{"compound": "splitting of chemisorbed Al(CH3)2Cl2 into adsorbed Al(CH3)2Cl and a chlorine adatom on Al-terminated RuAl(100)", "method": "harmonic transition-state theory on RPBE//rev-vdW-DF2", "200 °C forward rate constant, log10(k/s⁻¹)": 13.0, "300 °C forward rate constant, log10(k/s⁻¹)": 13.1, "400 °C forward rate constant, log10(k/s⁻¹)": 13.1, "log₁₀(k_−1/s⁻¹), reverse step, per site with θ = 1 for each reacting adsorbate, T = 300 °C": 8.3}
{"compound": "wurtzite ZnO", "space_group": "P63mc", "system": "complex formed by a F atom occupying an O lattice site and a Cu atom occupying a Zn lattice site, lowest-energy configuration for each charge state", "method": "hybrid DFT (HSE06)", "remark": "not checked against measurements", "ε(+1/0) − E_VBM at ΔV/V = -1.5% (hydrostatic) [eV]": 2.129, "ε(+1/0) − E_VBM at ΔV/V = +1.5% (hydrostatic) [eV]": 2.125, "ε(+1/0) − E_VBM at +2% biaxial (001) strain [eV]": 2.179, "CTL (+1/0) from the valence band edge at -1% strain, [100] uniaxial loading, most favourable orientation [eV]": 2.108, "CTL (+1/0) from the valence band edge at +1% strain, [100] uniaxial loading, most favourable orientation [eV]": 2.128}
{"compound": "the reaction RuO(EtCp)* → RuO* + (EtCp)* on Ru(10-15)", "method": "harmonic transition-state theory on optB88-vdW//rev-vdW-DF2", "remark": "the same calculation in rev-vdW-DF2 missed its lab check on barriers; the barrier may be too low, as DFT didn't follow the whole path", "200 °C forward rate constant, log10(k/s⁻¹)": 10.9, "300 °C forward rate constant, log10(k/s⁻¹)": 11.3, "400 °C forward rate constant, log10(k/s⁻¹)": 11.6, "log₁₀(k_−1/s⁻¹), reverse step, per site with θ = 1 for each reacting adsorbate, T = 300 °C": 7.5}
{"compound": "Nb", "space_group": "Im-3m", "system": "suspended (100)-oriented film, 1.83 nm in thickness,, 11 monolayers", "method": "PBEsol on rescaled r²SCAN geometries", "N(EF) [states/(eV atom)]": 1.12}
{"compound": "noncentrosymmetric orthorhombic Pca2₁ polymorph of Hf0.25Zr0.75O2", "system": "zero stress, one Zr24Hf8O64 SQS supercell, coherent switching, oxygen moving across the cation planes, Pbcm pathway", "method": "r²SCAN+rVV10", "volume per cation at the transition state [Å³]": 32.83, "calculated band gap (at the transition state) [eV]": 4.58}
{"compound": "3R-MoS2", "system": "Ru at an interstitial site, dopant-favourable growth limit, μ_Ru − μ_Ru(elemental) = 0 eV", "method": "r²SCAN+rVV10 with HSE06 band edges", "remark": "a lower state may be missing; not checked against measurements", "formation energy at the VBM for charge state +2 [eV]": 1.41, "formation energy at the VBM for charge state +1 [eV]": 1.80, "formation energy at the VBM for charge state 0 [eV]": 2.40, "formation energy at the VBM for charge state -1 [eV]": 3.53, "formation energy at the VBM for charge state -2 [eV]": 4.71, "E_form (EF at midgap) [eV]": 2.40}
{"compound": "amorphous InGaZnO4", "system": "O atom (bonded to 1 In, 1 Ga and 2 Zn; 2.97 Å from the defect) at an O vacancy (charge 0; the missing O was bonded to 3 In and 1 Zn; nearest metals Zn at 1.6 Å, In at 2.0 Å, In at 2.3 Å, In at 2.5 Å and Zn at 3.0 Å)", "method": "DFT (r2SCAN)", "remark": "such values missed their lab check; a learned potential made the glass", "C_Q(¹⁷O) [MHz]": 3.95, "EFG tensor asymmetry": 0.41}
{"compound": "a-In–Ga–Zn–O with cation ratio In:Ga:Zn = 1:3:6", "system": "Ga atom (bonded to 4 O; 3.60 Å from the defect) at interstitial H (charge +1; as a hydroxyl; nearest metals Ga at 2.3 Å, Zn at 2.5 Å, In at 2.6 Å, In at 2.9 Å and Ga at 2.9 Å)", "method": "DFT (r2SCAN)", "remark": "not checked against measurements; a learned potential made the glass; without the cell's charged background, about 0.2 eV higher per unit of positive charge; with the core hole its sign may differ", "initial-state contribution to the Ga 1s binding energy shift from the average over Ga atoms in the defect-free film [eV]": -0.45, "initial-state ΔBE(Ga 1s) vs. the same atom without the defect [eV]": -0.02}
{"compound": "Cr–Sn pair (neutral atoms, isolated)", "system": "lowest-energy state found, with respect to the isolated atoms", "method": "scalar-relativistic Hartree-Fock", "remark": "not checked against measurements", "interatomic potential at 0.3 Å [eV]": 7762.1, "interatomic potential at 0.35 Å [eV]": 5230.9, "interatomic potential at 0.4 Å [eV]": 3661.5, "interatomic potential at 0.45 Å [eV]": 2652.1, "interatomic potential at 0.5 Å [eV]": 1963.4, "interatomic potential at 0.6 Å [eV]": 1066.7}
{"compound": "hydrogen-covered germanium (001)-2×1 surface with its in-plane lattice parameter changed by +1.5%", "system": "reaction H* + H* → H2(g) (recombinative desorption) at the two atoms of one dimer (Ge-H and Ge-H), 2.64 nm² surface cell", "method": "RPBE//r²SCAN+rVV10", "remark": "r2SCAN+rVV10 missed its lab check on barriers", "forward reaction barrier, Ea,fwd [eV]": 1.86, "reverse barrier from the adsorbed products [eV]": 0.97}
{"compound": "gaseous Co(CO)3", "system": "name: tricarbonylcobalt", "method": "CCSD(T)//ωB97X-D3(BJ)", "remark": "a large triples correction; spin-contaminated", "adiabatic IE [eV]": 7.30}
{"compound": "MoF6 adsorption on fluorinated monoclinic HfO2(001), bridging F coverage 7.6 nm⁻²", "system": "molecularly adsorbed at 0.95 per nm²", "method": "RPA+rSE@PBEsol//r²SCAN+rVV10", "remark": "not checked against measurements; partly dissociated, with a bond stretched by over 18%; one of several forms of this termination; the surface is metastable, as it has a lower form; at best metastable, as a reacted form is lower in r2SCAN+rVV10", "ΔE_ads (negative means binding) [eV]": -1.49}
{"compound": "a-In–Ga–Zn–O with cation ratio In:Ga:Zn = 5:1:6", "system": "O atom (of those within 4 Å) whose 1s level changes most at an O vacancy (charge +2)", "method": "r²SCAN ΔSCF", "remark": "not checked against measurements; a learned potential made the glass; some sites aren't minima in HSE06; some sites include a lasting rearrangement of the glass", "intersite spread in the chemical shift of the O 1s photoelectron binding energy (1σ, 16 sites) [eV]": 0.50}
{"compound": "[1-210](20-23) STGB of hcp Os", "method": "RPBE", "remark": "the same calculation in r2SCAN missed its lab check", "GB energy [J/m2]": 2.082}
{"compound": "a-In–Ga–Zn–O with cation ratio In:Ga:Zn = 10:1:1", "system": "O atom (bonded to 3 In; 2.58 Å from the defect) at interstitial H (charge -1; as a hydroxyl; nearest metals In at 2.6 Å, In at 2.6 Å, In at 2.8 Å, In at 2.9 Å and In at 3.0 Å)", "method": "DFT (r2SCAN)", "remark": "such values missed their lab check; a learned potential made the glass; it may ionize in a larger cell; metals trap two of the electrons, and in HSE06 such forms are almost never as stable as charge +1; includes a lasting rearrangement of the glass; the sign means little, as η is near 1", "C_Q(¹⁷O) [MHz]": -4.17, "EFG tensor asymmetry": 0.96}
{"compound": "gas-phase insertion reaction of SiF2 with SiH2Cl2 giving SiHCl2SiHF2", "method": "PW6B95-D3(BJ)//ωB97X-D3(BJ)", "enthalpy change from reactants to products at 298 K [kJ/mol]": -113.5}
{"compound": "the reaction cyclo[C(CH3)CH2CH2CHCH]* → MeCpH* + H* on Ir(111)", "system": "MeCpH: 1-methylcyclopentadiene", "method": "harmonic transition-state theory on rev-vdW-DF2", "remark": "this method missed its lab check on barriers", "200 °C forward rate constant, log10(k/s⁻¹)": 10.8, "300 °C forward rate constant, log10(k/s⁻¹)": 11.1, "400 °C forward rate constant, log10(k/s⁻¹)": 11.4, "log₁₀(k_−1/s⁻¹), reverse step, per site with θ = 1 for each reacting adsorbate, T = 300 °C": 5.7}
{"compound": "AlCl3 adsorbate on Rh(111)", "method": "optB88-vdW//rev-vdW-DF2", "remark": "the same calculation in rev-vdW-DF2 missed its lab check on binding energies; some starts fell apart, so it may be short-lived", "harmonic ΔG_ads at 200 °C, 10 Pa [eV]": -0.89, "harmonic ΔG_ads at 300 °C, 10 Pa [eV]": -0.64, "harmonic ΔG_ads at 400 °C, 10 Pa [eV]": -0.40}
{"compound": "(100)-oriented freestanding β-Ga2O3 (C2/m) film 2 cation layers thick", "system": "indices in the a, b, c = 12.2, 3.0, 5.8 Å setting, adsorbate-free", "method": "one-shot HSE06 on r²SCAN+rVV10 orbitals and geometries", "remark": "not checked against measurements; the k-mesh can miss a band edge", "electron affinity measured from the bulk EC to the mean of the two surface vacuum levels [eV]": 4.12}
{"compound": "diamond cubic Si", "space_group": "Fd-3m", "system": "Ag on Si's site, charge 0, spin 1/2, about Cs symmetry, nucleus: Si with 3 Si at 2.32 to 2.34 Å and 1 Ag at 2.45 Å, 4.0 Å from the atom with the most spin", "method": "r²SCAN on HSE06 geometries", "remark": "not the lowest state that a search found; not HSE06's ground state; may be spin-contaminated; sensitive to the k-mesh; rough, as it's sensitive to the k-mesh; the isotropic part lacks core polarization", "isotropic hyperfine constant a(²⁹Si) [MHz]": -100, "²⁹Si dipolar hyperfine coupling T (A∥ = a_iso + 2T) [MHz]": -26.1}
{"compound": "SiC", "space_group": "P63mc", "system": "4H polytype, (0001) biaxial tension, equal in-plane strains, zero stress normal to the plane", "method": "RPBE", "average in-plane true stress at 0.8% biaxial strain [GPa]": 4.37, "average in-plane true stress at 2% biaxial strain [GPa]": 10.3, "average in-plane true stress at 4% biaxial strain [GPa]": 18.9, "average in-plane true stress at 6% biaxial strain [GPa]": 25.9, "average in-plane true stress at 8% biaxial strain [GPa]": 31.4, "average in-plane true stress at 10% biaxial strain [GPa]": 35.6}
{"compound": "reaction ScHCp2* → ScCp2* + H* on Al/Sc-terminated Al3Sc(111)", "method": "RPBE//rev-vdW-DF2", "Ea from the adsorbed reactant [eV]": 0.06}
{"compound": "bare Cu(100) substrate", "system": "ordered monolayer of the phosphonic acid C11H25O3P (R-PO(OH)2 → RPO3H* + ½ H2, R = undecyl)", "method": "BEEF-vdW on rev-vdW-DF2 geometries", "remark": "not checked against measurements; a small difference, which magnifies errors; at one density or more, a proton has passed between the heads, so the equation gives their average form", "differential reaction energy per molecule from 4.51 to 5.26 molecules/nm² (negative = favorable) [eV]": -1.0}
{"compound": "CH3NC adsorbate on Mo(110)", "method": "rev-vdW-DF2", "q_ads (Bader) [e]": -1.18, "work function change upon adsorption at one adsorbate per 1.12 nm² [eV]": -0.44, "ω_max of the adsorbate (harmonic) [cm⁻¹]": 3028}
{"compound": "octafluorocyclobutane adsorbed on hydroxylated hexagonal La2O3(0001), with 10.0 OH per nm²", "system": "molecularly adsorbed at 0.83 per nm²", "method": "r²SCAN+rVV10", "remark": "one of several forms of this termination; the surface is metastable, as it has a lower form; a bond of the surface opens", "distortion energy of the surface on adsorption [eV]": 0.07, "E_def(adsorbate) [eV]": 0.01, "ΔE_int of the deformed adsorbate and slab [eV]": -0.63, "dispersion component of the adsorption energy from the nonlocal correlation functional [eV]": -0.36}
{"compound": "a-SiBCN (8 at.% H, Si28B24N54C8H10 supercell)", "system": "one triplet O2 molecule", "method": "r²SCAN+rVV10", "remark": "not checked against measurements; the glass is a bond-switching model; the search can miss sites where the gas takes an electron or reacts; for the intact gas, which may also react with the glass; may be too low, as a cell with no path isn't counted; in some cells another electronic state may be lower, or the gas reacts beyond the saddle, or counted from a lower form of the glass, or the gas is partly an ion, which semilocal DFT favours, or some of the gas's spin passes to the glass", "permeation energy barrier ΔE_perm (top of the easiest pathway through the glass, with the free gas as zero), median value for 4 cells [eV]": 1.04, "E_perm incl. ZPE (top of easiest path through the glass vs. free gas, median of 4 cells) [eV]": 1.09}
{"compound": "monolayer WS2 with an adsorbed Pt_4 cluster", "system": "putative global minimum, unreacted with the surface", "method": "DFT-PBEsol", "remark": "the same calculation in r2SCAN+rVV10 missed its lab check", "island binding energy per atom with respect to well-separated adatoms (> 0 if bound) [eV]": 0.91, "dissociation energy for loss of one atom as an isolated adatom [eV]": 1.98, "formation energy per atom relative to the bulk metal [eV]": 2.17, "energy required to break up into separate 2- and 2-atom clusters on the surface [eV]": 3.02}
{"compound": "β-Si3N4(0001) with 6.0 NH2/nm² and 6.0 NH/nm²", "system": "band of the N-H stretch of NH bonded to two Si (one mode per cell) at the reacting site before the step N-HfCl3* + NH3 → N-HfCl2(NH2)* + HCl (earlier: HfCl4 binds at N-H and loses Cl as HCl), cell area 1.5 nm²", "method": "r²SCAN+rVV10", "remark": "not checked against measurements", "infrared intensity per cell for polarization perpendicular to the surface [km/mol]": 13}
{"compound": "alpha-Al2O3", "system": "complex formed by H at an interstitial site and a Si atom occupying an Al lattice site, charge -1, spin 1/2, about C3 symmetry, nucleus: O with 1 Si at 1.80 Å and 3 Al at 1.87 to 1.96 Å, 1.8 Å from the atom with the most spin, mean of 3 alike", "method": "DD-PBE0 on HSE06 geometries", "isotropic part of the ¹⁷O hyperfine tensor [MHz]": -99.5, "¹⁷O axial hyperfine parameter b with A∥ = a + 2b [MHz]": -11.0, "nuclear quadrupole coupling constant of ¹⁷O [MHz]": 2.62, "spin density integrated over the atom's Voronoi cell [electrons]": 0.070}
{"compound": "Ga vacancy containing 3 extra H near the interface of an amorphous Al2O3 film on amorphous InGaZnO4", "system": "z = 0.4 Å into amorphous InGaZnO4, with z = 0 at interface 1", "method": "hybrid DFT (HSE06)", "remark": "one site in one model; the defect moves or rebonds away from this site; includes a wider rearrangement of the stack; not checked against measurements", "dissociation energy into 3 separate interstitial H atoms 4.7 Å into amorphous InGaZnO4 (positive if bound), Fermi level at the valence band maximum of amorphous InGaZnO4 [eV]": -2.24}
{"compound": "wurtzite GaN", "system": "Si atom occupying a Ga lattice site, charge state +1, free-carrier scattering neglected, directionally averaged", "method": "PBEsol (partly with r²SCAN force constants) + T-matrix and Boltzmann transport", "remark": "the same calculation in r2SCAN missed its lab check on dopants that give free carriers; the defect's scattering is probably a little low", "defect density required to reduce the lattice thermal conductivity by 10% at 300 K [per cm³]": 1.5e+19, "defect density required to reduce the lattice thermal conductivity by 50% at 300 K [per cm³]": 3.4e+20}
{"compound": "α-AlF3(01-12) at its fivefold-coordinated site", "system": "reaction Al* + N2H4(g) → Al(N2H4)* at a top Al atom (originally bonded to 5 F), 1.92 nm² surface cell", "method": "ωB97M-V//r²SCAN+rVV10", "remark": "not checked against measurements", "energy of reaction for ligand uptake [eV]": -2.47}